Fe4CoAl (P4/mmm), (101) surface, 10.7 Å thick film by EAM (force field) → E_surf 1.71 J m-2
Sr2Pd6BSi (R-3m), strontium-site lanthanum (LaSr), 1/8 substitution by HSE06 → ΔE_sub -0.75 eV
KYTe2 (R-3m), tellurium-site antimony (SbTe), 1/14 substitution by r²SCAN → computed largest Eg near the Fermi energy 1.447 eV, computed energy separation between the highest filled and lowest empty states 0.000 eV
MgLu2Ni9 (R3m) by r²SCAN → polycrystalline shear wave velocity 2.737 km s⁻¹, Debye characteristic temperature from elastic data 385.1 K
W3Mo2 (Fmmm), (010) surface, 6.7 Å thick film by GGA-PBEsol → electronic density of states near the Fermi level (within about 0.2 eV) 0.884 states/eV per atom
CoNi5Si6 (Pmm2) by r²SCAN+rVV10 → electronic density of states near the Fermi level (within about 0.4 eV) 0.259 states/eV per atom
Pb2SnSSe2 (Imm2), (100) surface, 8.4 Å thick film by N12 (remark: doubtful: it includes the strain energy of another functional's geometry) → E_surf 0.15 J m-2
Ni3Cu5In4 (P-3m1), (10-10) surface, 3.7 Å thick film by r²SCAN+rVV10 → workfunction 4.34 eV
beta′-MoO3 (P21/c) by vdW-DF2 (remark: doubtful: it includes the strain energy of another functional's geometry) → formation energy per atom -2.20 eV per atom; vs measured: MoO3 (MoO3 type, Pnma): formation enthalpy -745.6 kJ/mol, or -1.932 eV/atom (298 K)
LaYInGa (F-43m), (110) surface, 5.3 Å film by MACE-MPA-0 (machine-learned potential) → E_surf 0.75 J m-2
V2W7 (P-3m1), (10-10) surface, 15.2 Å film by HSE06 (remark: doubtful: it includes the strain energy of another functional's geometry) → E_surf 3.82 J m-2
MgZn7S5Se3 (P3m1) by r²SCAN → lattice constant a 3.900 Å, unit cell dimension c 25.63 Å
Ag3In7Sn2 (P3m1), neutral indium-on-tin antisite defect (InSn) (next to 3 Ag, 3 In and 6 Sn), supercell of 36 atoms by GGA-PBEsol → electronic density of states near the Fermi level (within about 0.4 eV) 0.399 states/eV per atom
HfTa5C5 (C2/m), neutral interstitial boron atom (B_i), supercell of 33 atoms by r²SCAN+SOC → electronic density of states near the Fermi level (within about 0.4 eV) 0.285 states/eV per atom
PtSSe (R-3m), V substituting for Pt, 1 in 8 by r²SCAN+D3(BJ) → lattice constant a 3.605 Å, unit cell dimension c 32.11 Å, average distance from the dopant site to its 6 nearest neighbors 2.472 Å, relative change in volume per atom -0.805 %
Rb6Te5Se (P31m) by GGA-PBEsol → volume 43.6 Å³/atom
CaOBr (C2/m) by HSE06+D3 → mean spacing of neighbouring layers 9.392 Å
Cs2MgSnTe4 (I-42m), cesium-site barium (BaCs), 1/8 substitution by r²SCAN → ΔE_sub -0.61 eV
Ti2TaZn6 (P6/mmm), zinc-site silver (AgZn), 1/18 substitution by r²SCAN → electronic density of states near the Fermi level (within about 0.4 eV) 0.651 states/eV per atom
BaSrCdPBi (Cmc21), (100) surface, 4.6 Å thick film by r²SCAN → E_surf 0.65 J m-2
Y2Rh3Au (R-3m), In substituting for Au, 1 in 4 by SG4 (remark: doubtful: it includes the strain energy of another functional's geometry) → ΔE_sub 0.14 eV
CaZnPb, (10-10) slab, film thickness ~12 Å by HSE06 → computed energy gap 0.00 eV
ZrIr2Zn (Fm-3m) by PET-OMat-S (machine-learned potential) → volume 16.0 Å³/atom
rock-salt HfN (Fm-3m), Re substituting for Hf, 1 in 16 by GGA-PBEsol → electronic density of states near the Fermi level (within about 0.4 eV) 0.312 states/eV per atom
B6PAs3Sb2 (P3m1), arsenic-site silicon (SiAs) (site 1 of 3), 1/12 substitution by PET-OMat-S (machine-learned potential) → ΔE_sub 0.28 eV
Li4NbFe3O12 (P2), iron-site cobalt (CoFe) (site 2 of 3), 1/6 substitution by HSE06 (remark: not the ground state; doubtful) → computed largest Eg near the Fermi energy 0.961 eV
NbInS2 (P-6m2), (11-20) surface, 6.6 Å film by r²SCAN → workfunction 4.32 eV
NbV3O10 (Pm) by HSE06+D3 → nearest-neighbor distance averaged over V atoms 1.568 Å, nearest-neighbor distance averaged over Nb atoms 1.767 Å
Ni4InSn6 (I-42m), (001) surface, 9.4 Å thick film by optB86b-vdW (remark: doubtful: it includes the strain energy of another functional's geometry) → E_surf 0.73 J m-2
beta-PdCu, copper-site zirconium (ZrCu), 1/16 substitution by GGA-PBEsol → ΔE_sub -2.89 eV
RbSnCl3 (R-3), Tl substituting for Sn, 12.5% Tl by GGA-PBEsol → net spin magnetic moment per cell 0.998 μB, largest local spin magnetic moment μ_spin 0.064 μB
Fe3Ni (Immm), (010) surface, 9.8 Å thick film by r²SCAN (remark: doubtful: it includes the strain energy of another functional's geometry) → E_surf 2.31 J m-2